Calculated properties

crystal & case & theory & remark & molecular adsorption energy (negative if bound) [eV] \\
\hline
amorphous SiO2 with 4.1 OH per nm² & bis(ethylcyclopentadienyl)ruthenium adsorbed on a full inhibitor layer of acetic acid (bound by AcOH + OH* → C2H3O2* + H2O; 3.4 per nm²), 1.45 nm² cell & r2SCAN+rVV10 & not checked against measurements; one patch of a glass that a learned potential made; the slab has a lower form & -0.81 \\
non-crystalline Al$_2$O$_3$ with 7.2 surface OH groups per square nanometer & MoO2Cl2 adsorbed on a full inhibitor layer of ethanethiol (bound by EtSH + OH* → C2H5S* + H2O; 4.5 per nm²), 1.11 nm² cell & HSE06-D3(BJ)//r2SCAN+rVV10 & not checked against measurements; one patch of a glass that a learned potential made; the slab has a lower form & -1.14 \\
bare Ru(0001) & (ethylcyclopentadienyl)(pyrrolyl)ruthenium adsorbed on a full inhibitor layer of (dimethylamino)trimethylsilane (bound by SiMe3(NMe2) → SiC5H14N* + ½ H2; 1.9 per nm²), less one molecule per cell,, 1.57 nm² cell & optB88-vdW//r2SCAN+rVV10 & not checked against measurements & -2.24 \\
a-Si$_3$N$_4$ slab terminated by NH$_2$ (4.3 nm⁻²) and NH (4.3 nm⁻²) & bis(ethylcyclopentadienyl)ruthenium adsorbed on a full inhibitor layer of pivalic acid (bound by tBuCOOH + NH2* → C5H9O2* + NH3; 3.4 per nm²), less one molecule per cell,, 1.16 nm² cell & HSE06-D3(BJ)//r2SCAN+rVV10 & not checked against measurements; one patch of a glass that a learned potential made; the slab has a lower form & -0.85 \\